Calculated properties

Within r2SCAN+SOC, Rh₅Ti₄Mg (P4/mmm, No. 123) is found to have an average DOS within approximately ±0.2 eV of the Fermi level of 0.913 states/eV per atom.
Within PBEsol, CuAg₈ (0001) (P-31m, No. 162) (d_slab = 6.9 Å) (remark: doubtful) is found to have an average DOS within approximately ±0.2 eV of the Fermi level of 0.260 states/eV per atom.
Within SOGGA, SnZnPb₂Se₂Te₂ (P-1, No. 2) is found to have an average DOS within approximately ±0.4 eV of the Fermi level of 0.198 states/eV per atom.
ordered RhAs₀.₅Sb₀.₅ (0 0 1) (P2₁/c, No. 14) (d_slab = 14.4 Å) was studied in PBEsol, where its average DOS within approximately ±0.2 eV of the Fermi level equals 0.575 states/eV per atom.